Calculated properties

[harmonic transition-state theory on optB88-vdW//rev-vdW-DF2] dissociation of Al(CH3CH(CH2)CH3)2* into Al(CH3CH(CH2)CH3)* and CH3CH(CH2)CH3* on Al-terminated NiAl(100) (remark: the same calculation in rev-vdW-DF2 missed its lab check on barriers; the saddle has no imaginary mode on a rigid slab; the barrier may be too low, as DFT didn't follow the whole path): log10 of the forward rate constant in s⁻¹ (200 °C) = 11.1, log10 of the forward rate constant in s⁻¹ (300 °C) = 11.4, log10 of the forward rate constant in s⁻¹ (400 °C) = 11.6, log10 of the backward rate constant in s⁻¹ (300 °C, per site at unit coverages) = 3.6
[harmonic transition-state theory on optB88-vdW//rev-vdW-DF2] reaction Mo(CH2CHCH2)Cp(CO)2* → Mo(cyclo[CCHCHCHCH])(CH2CHCH2)(CO)2* + H* on Mo(321) precovered with 6.6 CO per nm², slab area 1.67 × 10⁻¹⁴ cm² per cell (remark: the same calculation in rev-vdW-DF2 missed its lab check on clean surfaces' barriers; an adsorbate's ring lies on the surface, and has nearly left its metal; the barrier may be far too high, as the path may not begin at the reactant's lowest pose; the barrier may be too low, as DFT didn't follow the whole path; may be too fast, as any rise to the separated fragments isn't counted): log10 of the forward rate constant in s⁻¹ (200 °C) = -2.0, log10 of the forward rate constant in s⁻¹ (300 °C) = 0.8, log10 of the forward rate constant in s⁻¹ (400 °C) = 2.8
[harmonic transition-state theory on rev-vdW-DF2] elementary step HCOOH* ⟶ CHOH* + O* on a Ru(0001) surface precovered with 2,3-dimethylbutadiene at 1.3 nm⁻², 1.59 nm² cell, dmbd: 2,3-dimethylbutadiene (remark: this method missed its lab check on clean surfaces' barriers): log10 of the forward rate constant in s⁻¹ (200 °C) = 5.3, log10 of the forward rate constant in s⁻¹ (300 °C) = 6.5, log10 of the forward rate constant in s⁻¹ (400 °C) = 7.4
[harmonic transition-state theory on r²SCAN+rVV10//rev-vdW-DF2] scission of surface-bound CHCCHC into surface-bound CHCCH and a carbon adatom on Rh(100) (remark: the same calculation in rev-vdW-DF2 missed its lab check on barriers): log10 of the forward rate constant in s⁻¹ (200 °C) = 5.1, log10 of the forward rate constant in s⁻¹ (300 °C) = 6.6, log10 of the forward rate constant in s⁻¹ (400 °C) = 7.6, log10 of the backward rate constant in s⁻¹ (300 °C, per site at unit coverages) = 1.7
[harmonic transition-state theory on r²SCAN+rVV10//rev-vdW-DF2] *SiHCl3 → *SiCl3 + *H over Cu(111) (remark: the same calculation in rev-vdW-DF2 missed its lab check on barriers): log10 of the forward rate constant in s⁻¹ (200 °C) = 11.1, log10 of the forward rate constant in s⁻¹ (300 °C) = 11.3, log10 of the forward rate constant in s⁻¹ (400 °C) = 11.5, log10 of the backward rate constant in s⁻¹ (300 °C, per site at unit coverages) = 4.2, log10 of the reaction probability per collision from the gas (300 °C) = -0.6
[harmonic transition-state theory on RPBE//rev-vdW-DF2] reaction H2* → 2 H* on Al-terminated γ-TiAl(110) precovered with 4.4 N(CH3)2 per nm², slab area 1.37 × 10⁻¹⁴ cm² per cell (remark: the saddle is mainly another motion than the bond's breaking; the reactant is unbound in this method, so this means little): log10 of the forward rate constant in s⁻¹ (200 °C) = 2.4, log10 of the forward rate constant in s⁻¹ (300 °C) = 3.8, log10 of the forward rate constant in s⁻¹ (400 °C) = 4.8
[harmonic transition-state theory on optB88-vdW//rev-vdW-DF2] NH3* + I* → NH2* + HI* on Al/Cu-terminated θ-CuAl2(101) (remark: the same calculation in rev-vdW-DF2 missed its lab check on barriers; only an estimate, as no saddle converged): log10 of the forward rate constant in s⁻¹ (200 °C, per site at unit coverages) = -2.4, log10 of the forward rate constant in s⁻¹ (300 °C, per site at unit coverages) = 0.2, log10 of the forward rate constant in s⁻¹ (400 °C, per site at unit coverages) = 2.1, log10 of the backward rate constant in s⁻¹ (300 °C, per site at unit coverages) = 10.1
[harmonic transition-state theory on rev-vdW-DF2] elementary step cyclo[CH(SiI2)CHCHCHCH]* → cyclo[CH(SiI)CHCHCHCH]* + I* on C54-type TiSi2(131) with mixed Si/Ti termination (lattice setting a < b < c) (remark: this method missed its lab check on barriers): log10 of the forward rate constant in s⁻¹ (200 °C) = 10.1, log10 of the forward rate constant in s⁻¹ (300 °C) = 10.5, log10 of the forward rate constant in s⁻¹ (400 °C) = 10.7, log10 of the backward rate constant in s⁻¹ (300 °C, per site at unit coverages) = 4.8
[harmonic transition-state theory on optB88-vdW//rev-vdW-DF2] reaction Ru(Me-amd)2(CO)2* → Ru(Me-amd)2(CO)* + CO* on Al-terminated RuAl(100) precovered with 4.3 C2H5 per nm², 1.61 nm² cell, Me-amd: N,N'-dimethylacetamidinate (remark: the same calculation in rev-vdW-DF2 missed its lab check on clean surfaces' barriers; may be too fast, as any rise to the separated fragments isn't counted): log10 of the forward rate constant in s⁻¹ (200 °C) = -13.8, log10 of the forward rate constant in s⁻¹ (300 °C) = -10.1, log10 of the forward rate constant in s⁻¹ (400 °C) = -7.4, log10 of the reaction probability per collision from the gas (300 °C, if the layer doesn't block it) = -19.5
[harmonic transition-state theory on r²SCAN+rVV10//rev-vdW-DF2] reaction Ir(cyclo[CCH2CH2CHCHCH2CH2CH])(Cp)* → Ir(Cp)* + cyclo[CCH2CH2CHCHCH2CH2CH]* on Ir(100) (remark: the same calculation in rev-vdW-DF2 missed its lab check on barriers; an adsorbate's ring lies on the surface, and has nearly left its metal; the saddle is mainly another motion than the bond's breaking; further bonds break past the saddle): log10 of the forward rate constant in s⁻¹ (200 °C) = 2.8, log10 of the forward rate constant in s⁻¹ (300 °C) = 4.8, log10 of the forward rate constant in s⁻¹ (400 °C) = 6.2
[harmonic transition-state theory on rev-vdW-DF2] Pt(CH2CHCH2)(CH2CHCH)* → Pt(CH2CHCH2)* + CH2CHCH* on Si-terminated PtSi(011) (b < a < c) (remark: this method missed its lab check on barriers; the barrier may be far too high, as the path may not begin at the reactant's lowest pose): log10 of the forward rate constant in s⁻¹ (200 °C) = 9.1, log10 of the forward rate constant in s⁻¹ (300 °C) = 9.8, log10 of the forward rate constant in s⁻¹ (400 °C) = 10.2, log10 of the backward rate constant in s⁻¹ (300 °C, per site at unit coverages) = 6.8
[harmonic transition-state theory on optB88-vdW//rev-vdW-DF2] reaction Al(CH3CH(CH2)CH3)3Cl* + Co(tmeda)Cl* → Co(CH3CH(CH2)CH3)(tmeda)Cl* + Al(CH3CH(CH2)CH3)2Cl* on Al/Co-terminated CoAl(110), tmeda: tetramethylethylenediamine (remark: the same calculation in rev-vdW-DF2 missed its lab check on barriers; only an estimate, as no saddle converged): log10 of the forward rate constant in s⁻¹ (200 °C, per site at unit coverages) = -9.3, log10 of the forward rate constant in s⁻¹ (300 °C, per site at unit coverages) = -5.5, log10 of the forward rate constant in s⁻¹ (400 °C, per site at unit coverages) = -2.9
[harmonic transition-state theory on r²SCAN+rVV10//rev-vdW-DF2] reaction Co(tmeda)Cl2* → Co(CH3N(CH2)CH2CH2N(CH3)CH3)Cl2* + H* on Si-terminated CoSi2(111) precovered with 8.1 Cl per nm², 1.49 nm² cell, tmeda: tetramethylethylenediamine (remark: the same calculation in rev-vdW-DF2 missed its lab check on clean surfaces' barriers; the surface itself rearranges; the barrier may be far too high, as the path may not begin at the reactant's lowest pose; may be too fast, as any rise to the separated fragments isn't counted): log10 of the forward rate constant in s⁻¹ (200 °C) = -17.4, log10 of the forward rate constant in s⁻¹ (300 °C) = -12.4, log10 of the forward rate constant in s⁻¹ (400 °C) = -8.8
[harmonic transition-state theory on optB88-vdW//rev-vdW-DF2] reaction Zr(CH3)2Cp2* + H* → Zr(CH3)Cp2* + CH4* on Al-terminated D023-ZrAl3(110) (remark: the same calculation in rev-vdW-DF2 missed its lab check on barriers; the barrier may be far too high, as the path may not begin at the reactant's lowest pose): log10 of the forward rate constant in s⁻¹ (200 °C, per site at unit coverages) = 3.9, log10 of the forward rate constant in s⁻¹ (300 °C, per site at unit coverages) = 5.4, log10 of the forward rate constant in s⁻¹ (400 °C, per site at unit coverages) = 6.5, log10 of the backward rate constant in s⁻¹ (300 °C, per site at unit coverages) = -4.1
[harmonic transition-state theory on RPBE//rev-vdW-DF2] reaction Pt(cod)* + O* → Pt(cyclo[CH2CH2CHCHCH2CHCHCH])* + OH* on Pt(111), cod: 1,5-cyclooctadiene: log10 of the forward rate constant in s⁻¹ (200 °C, per site at unit coverages) = -0.8, log10 of the forward rate constant in s⁻¹ (300 °C, per site at unit coverages) = 1.6, log10 of the forward rate constant in s⁻¹ (400 °C, per site at unit coverages) = 3.4, log10 of the backward rate constant in s⁻¹ (300 °C, per site at unit coverages) = 8.7
[harmonic transition-state theory on rev-vdW-DF2] reaction Mo(Cp)* → Mo* + (Cp)* on Mo/Si-terminated tetragonal MoSi2(110) (remark: this method missed its lab check on barriers; DFT didn't follow the whole path): log10 of the forward rate constant in s⁻¹ (200 °C) = -9.5, log10 of the forward rate constant in s⁻¹ (300 °C) = -5.8, log10 of the forward rate constant in s⁻¹ (400 °C) = -3.2, log10 of the backward rate constant in s⁻¹ (300 °C, per site at unit coverages) = 10.5
[harmonic transition-state theory on r²SCAN+rVV10//rev-vdW-DF2] reaction Ta(NH2)(Cp)* + H* → Ta(NH2)* + CpH* on N-terminated ε-TaN(10-11) (remark: the same calculation in rev-vdW-DF2 missed its lab check on barriers; the surface itself rearranges; a much lower path may exist; the path's real top is probably higher; only an estimate, as no saddle converged): log10 of the forward rate constant in s⁻¹ (200 °C, per site at unit coverages) = -25.3, log10 of the forward rate constant in s⁻¹ (300 °C, per site at unit coverages) = -18.5, log10 of the forward rate constant in s⁻¹ (400 °C, per site at unit coverages) = -13.7, log10 of the backward rate constant in s⁻¹ (300 °C, per site at unit coverages) = -5.2
[harmonic transition-state theory on rev-vdW-DF2] C–SiI bond scission in cyclo[CH(SiI)CHCHCHCH]* giving (Cp)* + SiI* on Ni/Si-terminated NiSi(010) (lattice axes b < a < c) (remark: this method missed its lab check on barriers): log10 of the forward rate constant in s⁻¹ (200 °C) = 6.9, log10 of the forward rate constant in s⁻¹ (300 °C) = 8.1, log10 of the forward rate constant in s⁻¹ (400 °C) = 9.0, log10 of the backward rate constant in s⁻¹ (300 °C, per site at unit coverages) = 5.7
[harmonic transition-state theory on r²SCAN+rVV10//rev-vdW-DF2] elementary step Zn(C2H5)(acac)* ⟶ C2H5* + Zn(acac)* on a Co(0001) slab, acac: acetylacetonate (remark: the same calculation in rev-vdW-DF2 missed its lab check on barriers; a bond is so stretched that an adsorbate may be little more than its pieces): log10 of the forward rate constant in s⁻¹ (200 °C) = 11.9, log10 of the forward rate constant in s⁻¹ (300 °C) = 12.1, log10 of the forward rate constant in s⁻¹ (400 °C) = 12.3
[harmonic transition-state theory on optB88-vdW//rev-vdW-DF2] dissociation of adsorbed SiH3CH3 into adsorbed SiH2CH3 and adsorbed H on Ni-terminated δ-Ni2Si(100), axes ordered b < a < c, at a CH2CHCH2 precoverage of 2.9 nm⁻², slab area 1.05 × 10⁻¹⁴ cm² per cell (remark: the same calculation in rev-vdW-DF2 missed its lab check on clean surfaces' barriers; the layer rearranges into a higher form than its reference, and a lower one may exist): log10 of the forward rate constant in s⁻¹ (200 °C) = 13.0, log10 of the forward rate constant in s⁻¹ (300 °C) = 13.0, log10 of the forward rate constant in s⁻¹ (400 °C) = 13.0, log10 of the backward rate constant in s⁻¹ (300 °C, per site at unit coverages) = 12.5, log10 of the reaction probability per collision from the gas (300 °C, if the layer doesn't block it) = 0.0
[harmonic transition-state theory on RPBE//rev-vdW-DF2] the reaction TaCl* → Ta* + Cl* on Si-terminated TaSi2(10-12) precovered with 15.7 Si per nm², 1.53 nm² cell (remark: an adsorbed state may be short-lived; the layer has a lower arrangement that the search missed; the surface itself rearranges; the layer rearranges into a higher form than its reference, and a lower one may exist; the layer is metastable; only an estimate, as no saddle converged): log10 of the forward rate constant in s⁻¹ (200 °C) = 4.5, log10 of the forward rate constant in s⁻¹ (300 °C) = 6.1, log10 of the forward rate constant in s⁻¹ (400 °C) = 7.0
[harmonic transition-state theory on rev-vdW-DF2] the reaction Al(CH3CH(CH2)CH3)(hfac)* → Al(hfac)* + CH3CH(CH2)CH3* on Al/Cu-terminated η2-CuAl(001) (axes b < c < a), hfac: hexafluoroacetylacetonate (remark: this method missed its lab check on barriers): log10 of the forward rate constant in s⁻¹ (200 °C) = -5.8, log10 of the forward rate constant in s⁻¹ (300 °C) = -2.5, log10 of the forward rate constant in s⁻¹ (400 °C) = -0.2, log10 of the backward rate constant in s⁻¹ (300 °C, per site at unit coverages) = 2.0
[harmonic transition-state theory on rev-vdW-DF2] reaction Zr(CH3O)(MeCp)2(CH3)* + H* → Zr(CH3O)(MeCp)(CH3)* + MeCpH* on Si-terminated ZrSi2(021) (axes c < a < b), MeCpH: 1-methylcyclopentadiene (remark: this method missed its lab check on barriers; the path may rise further; only an estimate, as no saddle converged): log10 of the forward rate constant in s⁻¹ (200 °C, per site at unit coverages) = -10.0, log10 of the forward rate constant in s⁻¹ (300 °C, per site at unit coverages) = -5.9, log10 of the forward rate constant in s⁻¹ (400 °C, per site at unit coverages) = -3.0, log10 of the backward rate constant in s⁻¹ (300 °C, per site at unit coverages) = -9.1